First-principles data

vitreous Y2O3, reaction Y-O + NH3 → Y-NH2 + H-O of one molecule with one Y-O bond, at the saddle point for a chosen 2.21 Å Y–O bond whose attacked Y is bonded to 6 O and whose leaving O is bonded to 4 Y at 94°, 106° and 132° to it by r²SCAN+rVV10 (remark: a learned potential made the glass; other bonds change too; the highest of 2 saddles; the attacked bond doesn't fully break) => Bader charge of the attacked Y 2.16 e, Bader charge of the leaving O -1.38 e, Bader charge of the molecule's N -1.51 e, Bader charge of the transferred H 0.57 e